Simulation summary

the reaction CHCCHCH(O)CC* → CHCCHCHO* + C2* on Rh(100) by rev-vdW-DF2 (remark: the saddle has no imaginary mode on a rigid slab) → d(C–C) at the saddle point for the bond being cleaved 2.59 Å, net Bader charge of the adsorbate at the transition state -1.10 e, change in forward activation energy on including zero-point energy -0.08 eV
tetragonal P42/nmc ZrO₂ with Pr substituting 18.8% of the cation sites and charge-compensating vacancies on 4.69% of the O sites, stress-free, one quasi-random Zr26Pr6O61 cell by r²SCAN+rVV10 (remark: the tetragonal cell is distorted, and is tetragonal only on average; nearer to cubic than to tetragonal) → Pr effective coordination number 7.5, average bond length of Pr 2.419 Å, Zr effective coordination number 6.6, average bond length of Zr 2.150 Å, O effective coordination number 3.4, average bond length of O 2.177 Å
α-cristobalite SiO₂(101) surface with 4.9 single silanol groups per nm², band of the Si-O stretch of OH bonded to Si (the higher in wavenumber of 2 such; one mode per cell) at the reacting site before the step Al-O-H* + Hf(NMe2)4 → Al-O-Hf(NMe2)3* + HNMe2 (earlier: AlMe3 monomer binds at O-H and loses Me as CH4, then H2O replaces the grafted group's Me with OH, releasing CH4 (twice)), 1.6 nm² cell by r²SCAN+rVV10 → average length of the stretching bonds 1.610 Å, axial component of the bond's Cartesian interatomic force constant 29.0 eV/Å²
Y at the coincidence-site-lattice (CSL) interface of Cu(111) and trigonal Ta₂N(0001) with Ta termination, one solute atom per 0.72 nm², matched at 13:9 surface cells, rotated by 13.9°, Ta2N strained by -1.2% and -1.2% by r²SCAN (remark: this method missed its lab check; an idealized interface, with no sites tried inside the Ta2N; the conductor would break within itself first) → Rice-Wang embrittlement energy per solute atom, signed negative for embrittlers and positive for cohesion enhancers, solute ending up on the Cu fracture surface -1.40 eV, work of separation with solute minus that without, per area (solute on the Cu side of the fracture) -0.31 J/m2
AlF₃, primary F recoil, α-AlF3 structure, bonded to 2 Al, 176-atom cell at 0 K, kicked about 3° off the line of one of its bonds, towards that neighbour, 3° from pointing at a bonded neighbour, 124° from the c axis, on a line that passes 0.1 Å from the Al atom 1.8 Å ahead, one trajectory after a recoil of 56.3 eV by r²SCAN molecular dynamics (remark: the pseudopotentials are a few % off in the closest collision) → ΔE_pot at 30.42 fs (relative to the pristine crystal) 29.05 eV, ΔE_pot at 45.33 fs (relative to the pristine crystal) 30.54 eV, ΔE_pot at 68.13 fs (relative to the pristine crystal) 37.44 eV, ΔE_pot at 102.16 fs (relative to the pristine crystal) 27.66 eV, ΔE_pot at 151.21 fs (relative to the pristine crystal) 24.94 eV, ΔE_pot at 227.48 fs (relative to the pristine crystal) 21.54 eV
unmodified copper (100), ordered monolayer of the phosphonic acid C6H2F5O3P (R-PO(OH)2 → RPO3H* + ½ H2, R = pentafluorophenyl) by BEEF-vdW on rev-vdW-DF2 geometries (remark: not checked against measurements; a small difference, which magnifies errors) → grafting energy per additional molecule between grafting densities of 2.63 and 3.16 nm⁻² (negative = favourable) -2.2 eV, grafting energy per additional molecule between grafting densities of 3.16 and 3.94 nm⁻² (negative = favourable) -2.1 eV
BPSG (Si₂₈B₆P₄O₇₅ model, Si:B:P = 14:3:2), reaction P=O + HCl → P(Cl)-OH of one molecule with one P=O bond, at one 1.45 Å bond picked for a low transition state, with the attacked P bonded to 4 O, and the double bond's O to 1 P by r²SCAN+rVV10 (remark: not checked against measurements; the glass is a bond-switching model) → pre-reactive complex energy relative to the separated reactants (free molecule and empty glass) -0.51 eV
Pt(111) (clean), band of the Pt-O stretch of O bonded to Pt and Ru (mixed with the symmetric Pt-O stretch of O bonded to three Pt; 2 modes per cell) at the reacting site after the step RuO4 → RuO3* + O*, 1.1 nm² cell by r²SCAN+rVV10 (remark: not checked against measurements; the product may have lower forms) → integrated IR absorption intensity per cell, polarised along the surface normal 4.6 km/mol
threefold-coordinated Si atom bonded to two Si and one O, close to the HfO₂/Si(001) interface, 0.6 Å into the Si from interface 2, the lower (001) face of Si against HfO2, total charge 0, reaction: among the atoms of Si-F + H2O, a step that breaks Si-F, Hf-O, O-Hf, Hf-O and O-H and forms Si-O, O-Hf, O-H, Hf-F and Hf-O by r²SCAN+rVV10 (remark: one path at one site in one model; a more direct path may be much lower; an end point may not be fully relaxed; not checked against measurements) → ΔETS relative to a lone neutral passivated DB and H₂O gas 0.53 eV
rhombohedral FOY, selenium at the oxygen position by DD-RSH-CAM (remark: the host's gap may be too wide) → (+2/0) defect level above the top of the valence band 3.35 eV, (+2/0) defect level below the bottom of the conduction band 5.18 eV
amorphous-phase GeS₂, reaction S-S + CH3OH → S-OCH3 + H-S of one molecule with one S-S bond, lowest found in a search over such bonds by PBE0-D3(BJ) on r²SCAN+rVV10 geometries (remark: the same calculation in r2SCAN+rVV10 missed its lab check on reaction energies; a learned potential made the glass) → reaction energy relative to the gas-phase molecule and the pristine glass (negative = exothermic) 0.56 eV
monoclinic O₂Zr, manganese at the zirconium position, charge -1, spin 2, about C1 symmetry, nucleus: Zr with 7 O at 2.05 to 2.28 Å, 3.13 Å from the atom with the most spin by DD-PBE0 on HSE06 geometries (remark: hardly checked against measurements for such a metal; the isotropic part is numerically unsure by about 3 MHz; the isotropic part lacks core polarization) → a_iso(⁹¹Zr) -3.15 MHz
wurtzite GaN in P63mc, Na on Ga's site, charge +1, 3 unpaired electrons by r²SCAN → Na–N distance to the 3 nearest N neighbors 2.21 Å, d(Na–N) for the 4th nearest N atom 2.25 Å
the second transition state in the aqueous oxidation of the Ge-Ge bond of Ge(OGeH3)3-GeH3 (a cluster model of germanium under its native oxide) by peracetic acid, 3 further explicit waters, etchant at 1 mol/L, multistep oxidation; at this point: Ge-O forms, Ge-Ge breaks, O-O breaks and 2 H transfers by B3LYP-D4/C-PCM → Ge-Ge bond distance (bond to the leaving group) 2.561 Å, imaginary frequency magnitude 467 1/cm
Ge, substitutional gallium atom paired with a substitutional nitrogen atom, at the measured lattice, charge 0, C3v symmetry, local vibrational mode: the highest of 2, 2-fold degenerate by r²SCAN → ν_harm(¹⁵N) − ν_harm(¹⁴N) for isotopic substitution of the defect N -12.8 1/cm
InGaZnO₄ with an amorphous structure, In atom (neighbours O at 2.07, 2.11, 2.19, 2.27, 2.28 and 2.33 Å; nearest metal Zn at 2.99 Å; 6.43 Å from the defect) at an O vacancy holding one H (charge 0; as H on metal; the missing O was bonded to 1 In, 2 Ga and 1 Zn; nearest metals Ga at 1.8 Å, Zn at 2.1 Å, In at 2.3 Å, Ga at 2.4 Å and In at 3.3 Å) by LAK on r²SCAN geometries (remark: not checked against measurements; a learned potential made the glass; it may ionize in a larger cell; the isotropic part lacks core polarization; this form is never the stable one in HSE06) → ¹¹⁵In isotropic hyperfine coupling constant 60.0 MHz, A_min(¹¹⁵In) (hyperfine principal value of smallest magnitude) 58.8 MHz, ¹¹⁵In hyperfine coupling tensor principal component (intermediate in magnitude) 59.1 MHz, largest-magnitude eigenvalue of the In-115 hyperfine matrix 62.1 MHz
bare Ru(0001), band of the Ru-C stretch of CH bonded to two C and Ru (mixed with the skeletal bend at CH bonded to two C and Ru; one mode per cell) at the reacting site before the step C5H5* → C5H4* + H* (earlier: Cp is adsorbed alone), 1.0 nm² cell by r²SCAN+rVV10 → average length of the stretching bonds 2.179 Å, axial component of the bond's Cartesian interatomic force constant 5.3 eV/Å², relative weight of the specified vibration in the band 46 %
Fd-3m Ge_(1−x)O_x with x = 1.56% (6.8×10²⁰ substitutional O atoms per cm³), periodic array of neutral dopants, at the undoped r2SCAN lattice, lowest competing form, site symmetry 3m by r²SCAN (remark: not checked against measurements) → energy difference from the preferred form (site symmetry mm2) 0.05 eV, average bond length around O 2.304 Å, minimum nearest-neighbour distance of O 2.043 Å, maximum nearest-neighbour distance of O 3.087 Å, distance of O from the ideal lattice position 0.83 Å
monoclinic HfO₂ in P2₁/c, No. 14, barium at the hafnium position paired with niobium at the hafnium position, charge -2, spin 1/2, about C1 symmetry, nucleus: Hf with 7 O at 2.05 to 2.25 Å, 3.49 Å from the atom with the most spin by r²SCAN on HSE06 geometries (remark: hardly checked against measurements for such a metal; the isotropic part lacks core polarization) → ¹⁷⁷Hf Fermi contact hyperfine interaction 6.75 MHz, axial part (A∥ − A_iso)/2 of the ¹⁷⁷Hf hyperfine tensor 0.25 MHz
beta-N₄Si₃, phosphorus at the silicon position paired with titanium at the silicon position, charge +1 by r²SCAN (remark: such values missed their lab check) → initial-state shift in N 1s core-electron binding energy (ΔCEBE) from its perfect-crystal value, for a single atom 3.0 Å from the defect center 1.36 eV, initial-state ΔEB(N 1s), defective minus perfect crystal, for a single atom 3.3 Å from the defect centre (lower signed value of 2 site types there) 0.10 eV, N 1s BE shift vs. defect-free bulk in the initial-state approximation (single atom 3.3 Å from the defect centre, higher-valued of 2 environments at this distance) 0.69 eV, initial-state Si 2p core-level binding-energy shift relative to the perfect crystal, averaged over 2 atoms 3.3 Å from the defect center 0.71 eV, initial-state shift in Si 2p core-electron binding energy (ΔCEBE) from its perfect-crystal value, for a single atom 3.4 Å from the defect center 0.40 eV, initial-state shift in N 1s core-electron binding energy (ΔCEBE) from its perfect-crystal value, for a single atom 3.5 Å from the defect center 0.69 eV
4H-CSi in P6₃mc, No. 186, iridium at the silicon position, 4H polytype, charge -1, spin 1, on the hexagonal site of Si, about Cs symmetry, nucleus: Ir with 4 C at 2.01 to 2.08 Å, part of the defect and with the most spin by PBEsol on HSE06 geometries (remark: transition-metal guests' couplings missed their lab check; the ground state is unsure; much of the isotropic part may be the PAW potential's error; the PAW potential made test molecules' isotropic parts too large; the orbital term is left out, and may be large; the isotropic part lacks core polarization) → Fermi contact hyperfine coupling of ¹⁹³Ir -10.2 MHz
zinc-blende BN, sulfur at the nitrogen position paired with a boron monovacancy, charge +1, spin 1/2, about Cs symmetry, nucleus: B with 3 N at 1.53 to 1.55 Å and 1 S at 1.88 Å, 3.1 Å from the atom with the most spin, mean of 2 alike by PBEsol on HSE06 geometries (remark: may be spin-contaminated) → a_iso(¹¹B) 6.76 MHz, ¹¹B anisotropic hyperfine constant b (A∥ = a + 2b) 3.42 MHz, boron-11 quadrupole coupling constant (QCC) 1.00 MHz, Voronoi spin population of the atom 0.036 electrons
amorphous multicomponent oxide with In, Ga and Zn cations in a mole ratio of 1:3:6, Zn atom (neighbours O at 2.01, 2.01 and 2.02 Å; H at 1.75 Å; nearest metal Ga at 2.86 Å; 1.75 Å from the defect) at an O vacancy holding two H (charge 0; as two H on metals; the missing O was bonded to 1 Ga and 3 Zn; nearest metals Ga at 1.6 Å, Zn at 2.1 Å, Zn at 2.2 Å, Zn at 2.7 Å and Zn at 3.4 Å) by HSE06 on r²SCAN geometries (remark: such values missed their lab check; a learned potential made the glass) → ⁶⁷Zn NMR quadrupolar coupling parameter C_Q 45.2 MHz, EFG asymmetry parameter η 0.14
bare Co(0001), reaction SiH2Cl2 → SiH2Cl* + Cl* (dissociative adsorption), 0.84 nm² cell by r²SCAN+rVV10 (remark: not checked against measurements) → energy of the product relative to the separated reactants -2.38 eV